{"formula": "amorphous SiO2 film surface with an areal OH density of 4.1/nm²", "case": "reaction O-H* + HfCl4 → O-HfCl3* + HCl at a full inhibitor layer of bis(dimethylamino)dimethylsilane (bound by SiMe2(NMe2)2 + H* → SiC4H12N* + C2H7N; 2.1 per nm²), less one molecule per cell,, 1.45 nm² cell, gas at 10 Pa", "xc": "transition-state theory on r2SCAN+rVV10", "remark": "not checked against measurements; an unconfirmed saddle; one patch of a glass that a learned potential made; the reference layer relaxed to a lower form; the slab has a lower form; with estimated vibrations", "log10 of the net rate per site in s⁻¹ at 150 °C, ignoring competing reactions": 4.0, "log10 of the net rate per site in s⁻¹ at 250 °C, ignoring competing reactions": 3.6, "log10 of the net rate per site in s⁻¹ at 350 °C, ignoring competing reactions": 2.9}
{"formula": "gas-phase dissociation SiCpH3⁺ → SiH3 + Cp⁺", "xc": "ωB97M-V//ωB97X-D3(BJ)", "remark": "not checked against measurements", "dissociation energy D_0 [eV]": 3.18}
{"formula": "the aqueous oxidation of the Si-H bond of Si(OSiH3)3-H (a cluster model of silicon's native oxide) by H2O2", "case": "3 further explicit waters, etchant at 1 mol/L, multistep oxidation", "xc": "ωB97M-V/C-PCM//B3LYP-D4", "remark": "this method missed its lab check; in ωB97M-V/SMD it lies below a neighboring minimum, so is no barrier from that side", "first transition-state Gibbs energy referenced to infinitely separated reactants (silicon–oxygen bond formation and 2 hydrogen transfers, 25 °C) [kJ mol⁻¹]": 87.7}
{"formula": "Si(100)-(2×1) with two Cl atoms per dimer, one at each end", "case": "O atom (in C2HF3O2; bonded to H and C) of reacted CF3COOH (inserted into a surface Si-Si bond), coverage 0.85 per nm²", "xc": "HSE06 ΔSCF on r2SCAN+rVV10 geometries", "remark": "other products may be lower", "O 1s BE (vs. E_vac of the adsorbate-free surface, one-point calibration to experiment) [eV]": 538.75}
{"formula": "(B, Lu)-codoped w-AlN with B on 16.7% and Lu on 16.7% of cation sites", "case": "stress-free, one quasi-random Al32B8Lu8N48 cell", "xc": "HSE06", "remark": "not checked against measurements", "unit-cell edge length a [angstrom]": 3.163, "cell parameter c [angstrom]": 4.918}
{"formula": "Ir", "sg": "Fm-3m, No. 225", "case": "one fluorine atom captured by a single vacancy, F next to 9 Ir, including the vacancy's formation, F taken from HF with release of H2", "xc": "RPBE on rescaled r2SCAN geometries", "remark": "not checked against measurements", "solution energy without ZPE correction [eV]": 4.71, "heat of solution with the ZPE correction calculated in r2SCAN [eV]": 4.64}
{"formula": "β-Si3N4(0001) with 6.0 NH2 and 6.0 NH per nm²", "case": "reaction N-H* + SiH3(NSi2H6) → N-SiH2(NSi2H6)* + H2 (first ligand exchange), 1.50 nm² cell", "xc": "ωB97M-V//r2SCAN+rVV10", "remark": "r2SCAN+rVV10 missed its lab check on barriers; includes a rearrangement after desorption", "energetic span of the reaction path, desorption included (largest rise from any state to a later one) [eV]": 1.46}
{"formula": "baddeleyite (ZrO2)", "case": "Ge_Zr–F_i, charge -1, on the O site with 3 Zr at 2.05 to 2.16 Å, atom: Ge with 5 O at 1.81 to 2.28 Å, part of the defect", "xc": "r2SCAN ΔSCF", "remark": "such values missed their lab check", "Ge 2p core-level binding energy shift relative to substitutional Ge on the Zr site in charge state 0 [eV]": 0.14, "initial-state contribution to the Ge 2p core-level shift relative to substitutional Ge on the Zr site in charge state 0 [eV]": 0.09, "core-hole screening contribution to the Ge 2p binding-energy shift with respect to substitutional Ge_Zr with charge 0 [eV]": 0.05}
{"formula": "CrB-type YSi", "case": "r2SCAN structure, axes c < a < b", "xc": "r2SCAN + spin-orbit coupling", "specific Sharvin conductance, (111) plane [×10¹⁵ S/m²]": 0.518}
{"formula": "layer of adsorbed SiH on Si-terminated TiSi(210) (lattice parameters b < c < a)", "case": "0.97 nm² cell", "xc": "rev-vdW-DF2", "remark": "at best metastable in rev-vdW-DF2", "work function at a coverage of 16.4 per nm² [eV]": 4.87, "average net Bader charge on each adsorbate at 16.4 nm^-2 [e]": -0.18}
{"formula": "an isolated pair of neutral Al and Ti atoms", "case": "lowest electronic state found, relative to the separate atoms", "xc": "scalar-relativistic CCSD(T)", "remark": "not checked against measurements", "interaction energy at a separation of 0.15 Å [eV]": 10034.0, "interaction energy at a separation of 0.2 Å [eV]": 5738.5, "interaction energy at a separation of 0.25 Å [eV]": 3617.8, "interaction energy at a separation of 0.3 Å [eV]": 2472.5, "interaction energy at a separation of 0.35 Å [eV]": 1731.6, "interaction energy at a separation of 0.4 Å [eV]": 1210.9}
{"formula": "COH on Al/Co-terminated CoAl(110)", "xc": "rev-vdW-DF2", "remark": "this method missed its lab check", "formation energy (gas-phase references: CH4, H2O, H2) [eV]": 0.99}
{"formula": "loss of one I atom from adsorbed Al(CH3)2I to the surface, forming Al(CH3)2* and I*, on Al-terminated Al3Ti(110)", "xc": "rev-vdW-DF2", "remark": "this method missed its lab check; an adsorbate has partly split; no saddle, as the path falls straight to the products; further bonds break past the saddle; the top lies below the separated reactants or products", "Ea along the proposed path (from the adsorbed reactant) [eV]": -0.04}
{"formula": "amorphous phase of In-Ga-Zn-O with 3:1:2 cation stoichiometry", "case": "O atom (bonded to 2 Ga and 1 Zn; 2.32 Å from the defect) at interstitial H (charge -1; as a hydroxyl; nearest metals In at 2.7 Å, In at 2.8 Å, In at 2.8 Å, Ga at 2.9 Å and Zn at 3.3 Å)", "xc": "HSE06 on r2SCAN geometries", "remark": "such values missed their lab check; a learned potential made the glass; it may ionize in a larger cell; metals trap two of the electrons, and in HSE06 such forms are almost never as stable as charge +1", "nuclear quadrupole coupling constant C_Q of ¹⁷O [MHz]": 4.81}
{"formula": "hydroxylated α-Al2O3 substrate, (0001) face, bridging OH site density 15.3 nm⁻²", "case": "reaction O-H* + O-MoF5* → (O)2MoF4* + HF (later ligand exchange; following O-H* + MoF6 → O-MoF5* + HF; the grafted Mo is bonded to one O of the surface), 1.37 nm² cell", "xc": "r2SCAN+rVV10", "ΔE_ZPE of activation [eV]": -0.10, "ZPE correction to the reaction energy, with separated products as the final state [eV]": -0.10}
{"formula": "N on O's site in amorphous In-Zn oxide (In:Zn = 2:1)", "case": "mean over 4 sites with 3 In + 1 Zn around the replaced O", "xc": "HSE06", "remark": "a learned potential made the glass; not checked against measurements, and a related check on crystals missed; a single hole may be bound too weakly", "(+1/0) thermodynamic transition level below the conduction band edge [eV]": -0.10, "(0/-1) thermodynamic transition level below the conduction band edge [eV]": 0.44, "(+1/0) thermodynamic transition level above the valence band edge [eV]": 1.98, "(0/-1) thermodynamic transition level above the valence band edge [eV]": 1.44}
{"formula": "C5H5* → cyclo[CCHCHCHCH]* + H* on Co/Si-terminated CoSi2(110)", "xc": "r2SCAN+rVV10//rev-vdW-DF2", "remark": "not checked against measurements", "reaction energy relative to isolated adsorbed species, without coadsorbate interactions [eV]": 0.28}
{"formula": "plasma-free ALD of Mo metal on Mo(110) by successive pulses of Mo(C6H6)(CO)3, HI and H2", "case": "doses: 10 Pa for 2 s then 100 Pa for 10 s then 100 Pa for 10 s, with 5 s purges", "xc": "a mean-field microkinetic model on rev-vdW-DF2 (worse than guessing on published processes)", "remark": "this model missed its lab check; the model has no sink for the precursor's carbon, so any that stays limits growth; no growth of Mo, with solid MoC favoured; that may be false, as this functional puts deposition too far uphill; not yet steady", "net Mo GPC at 200 °C [atoms/nm²]": 0.014}
{"formula": "an isolated pair of neutral Si and Sn atoms", "case": "lowest electronic state found, relative to the separate atoms", "xc": "scalar-relativistic PBE0", "remark": "not checked against measurements", "interaction energy at a separation of 0.7 Å [eV]": 472.0, "interaction energy at a separation of 0.8 Å [eV]": 286.6, "interaction energy at a separation of 0.9 Å [eV]": 175.4, "interaction energy at a separation of 1 Å [eV]": 110.2, "interaction energy at a separation of 1.1 Å [eV]": 71.11, "interaction energy at a separation of 1.2 Å [eV]": 46.79}
{"formula": "the gas-phase dissociative electron attachment e⁻ + Mo(OH)3 → Mo(OH)2⁻ + OH", "xc": "ωB97M-V//ωB97X-D3(BJ)", "remark": "not checked against measurements", "thermochemical reaction threshold ΔE(0 K) [eV]": 3.61}
{"formula": "GeH(SiH3)2–SiH3 + H2O (aqueous Ge–Si cleavage, SiGe cluster model)", "case": "3 further explicit waters, in pure water, direct path with no adduct", "xc": "ωB97M-V/C-PCM//B3LYP-D4", "remark": "this method missed its lab check; ωB97M-V's barriers for Ge and SiGe are far above those from measured etch rates", "Gibbs free energy barrier at 25 °C (largest rise from the reactants or any preceding minimum) [kJ mol⁻¹]": 215.4, "base-10 logarithm of the per-bond Eyring rate (s⁻¹) in neat water at 25 °C": -24.9}
{"formula": "3-layer stack of GaS in AbbA BccB AbbA stacking", "case": "sites lettered from the bottom, anions in capitals", "xc": "r2SCAN+rVV10", "interlayer distance between the facing atomic planes of layers 1 and 2 from the bottom [angstrom]": 3.188, "interlayer distance between the facing atomic planes of layers 2 and 3 from the bottom [angstrom]": 3.188}
{"formula": "elementary step Ru(acac)(CO)* → Ru(CO)* + acac* over Ru(10-11)", "case": "acac: acetylacetonate", "xc": "rev-vdW-DF2", "remark": "the barrier may be too low, as DFT didn't follow the whole path", "dTS(Ru-O), breaking bond [angstrom]": 2.82, "imaginary frequency of the transition state (magnitude, rigid slab) [1/cm]": 25, "total net Bader charge of the adsorbed species in the TS geometry [e]": -1.17, "zero-point energy contribution to the forward activation barrier [eV]": -0.03}
{"formula": "aqueous reaction H2O + [Si(OH)3(OAl(OH)3)]⁻ → Si(OH)4 + [Al(OH)4]⁻", "case": "undissociated molecules at 1 mol/L in pure water, no explicit solvent", "xc": "LC-ωPBE-D3(BJ)/SMD//B3LYP-D4", "remark": "checked against only a few measurements", "Gibbs free energy of reaction at 25 °C [kJ mol⁻¹]": 24.9}